DFT results

r2SCAN meta-GGA gives the (11-20) surface of cesium praseodymium sulfide (CsPrS2) (R-3m) (4.2-Å-thick slab) a net magnetic moment μ of 0.50 Bohr magnetons per atom.
PBEsol+SOC gives CoAs2O6 (P-31m) (remark: not the ground state) a net magnetic moment μ of 0.33 Bohr magnetons per atom.
r2SCAN meta-GGA gives the (010) surface of manganese aluminum silicide (MnAlSi) (Pnma) (9.1-Å-thick slab) (remark: doubtful) a net magnetic moment μ of 0.26 Bohr magnetons per atom.
r²SCAN+rVV10 predicts that Sc2MnRh3 (Cmmm) has a net magnetic moment μ of 0.76 Bohr magnetons per atom.
DFT (PBEsol) gives manganese silicide (Mn3Si) (Pmmn) (remark: doubtful) a net magnetic moment μ of 0.12 Bohr magnetons per atom.
DFT (PBEsol) gives RhCo4Pt3 intermetallic (C2/m) a net magnetic moment μ of 1.09 Bohr magnetons per atom.
r2SCAN meta-GGA predicts that the (111) surface of VCo3 (Pm-3m) (4.0 Å film) (remark: doubtful) has a net magnetic moment μ of 0.55 Bohr magnetons per atom.
r2SCAN meta-GGA predicts that the (110) surface of HfFeIrGa intermetallic (F-43m) (8.7-Å-thick slab) has a net magnetic moment μ of 0.49 Bohr magnetons per atom.
DFT (PBEsol) predicts that the (10-10) surface of tantalum manganese germanide (TaMnGe) (P-62m) (11.1-Å-thick slab) has a net magnetic moment μ of 0.48 Bohr magnetons per atom.
HISS gives thulium nickel antimonide (TmNiSb) (F-43m) a net magnetic moment μ of 0.64 Bohr magnetons per atom.
PBEsol+SOC gives a slab cut parallel to the (0001) plane of CrAl3 intermetallic (approx. thickness 9 Å, In instead of the outermost Al) a net magnetic moment μ of 0.48 Bohr magnetons per atom.
DFT (PBEsol) predicts that the (11-20) surface of Mn3Fe4 intermetallic (R3m) (6.1-Å-thick slab) (remark: not the ground state; doubtful) has a net magnetic moment μ of 1.14 Bohr magnetons per atom.
DFT (PBEsol) gives the (100) surface of Cu2Ge3O8 (C2/m) (4.8-Å-thick slab) (remark: not the ground state) a net magnetic moment μ of 0.15 Bohr magnetons per atom.
r2SCAN meta-GGA gives the (11-20) surface of CoPtNiAl intermetallic (R3m) (6.7-Å-thick slab) a net magnetic moment μ of 0.64 Bohr magnetons per atom.
DFT (PBEsol) gives RhCo2NiAl4 intermetallic (R-3m) a net magnetic moment μ of 0.15 Bohr magnetons per atom.
EV93 gives a slab cut parallel to the (001) plane of FeNi2 intermetallic (approx. thickness 9 Å, Pt instead of the outermost Fe) a net magnetic moment μ of 1.05 Bohr magnetons per atom.
r²SCAN+rVV10 predicts that the (0001) surface of V3Ru2Fe2 intermetallic (R-3m) (11.8-Å-thick slab) (remark: doubtful) has a net magnetic moment μ of 0.44 Bohr magnetons per atom.
r²SCAN+SOC predicts that the (100) surface of NpCuPO (P4/nmm) (3.7-Å-thick slab) has a net magnetic moment μ of 0.78 Bohr magnetons per atom.
PBEsol+SOC predicts that the (11-20) surface of beta-USi2 (8.0-Å-thick slab) (remark: doubtful: differences from other cells or methods may come from unequal k-meshes, smearings or other settings) has a net magnetic moment μ of 0.45 Bohr magnetons per atom.
HSE06 hybrid DFT predicts that the (100) surface of MnPd8 (I4/mmm) (8.2 Å film) has a net magnetic moment μ of 0.83 Bohr magnetons per atom.
optPBE-vdW predicts that strontium silver vanadium telluride (SrAgVTe3) (P2_1/m) has a net magnetic moment μ of 0.34 Bohr magnetons per atom.
DFT (PBEsol) predicts that a slab cut parallel to the (101) plane of Co2PtNi2Al5 intermetallic (~8 Å thick, indexed on the ordered crystal's axes, outermost Al replaced by Fe) has a net magnetic moment μ of 0.35 Bohr magnetons per atom.
r2SCAN meta-GGA gives Mn2Fe2Pd3 intermetallic (Imm2) (remark: doubtful: it relaxed to a cell whose proportions differ from the given one's by over 8%) a net magnetic moment μ of 2.06 Bohr magnetons per atom.
AM05 gives a slab cut parallel to the (001) plane of PtPd8Sn2 intermetallic (~12 Å thick, indexed on the ordered crystal's axes, outermost Pd replaced by Ni) a net magnetic moment μ of 0.12 Bohr magnetons per atom.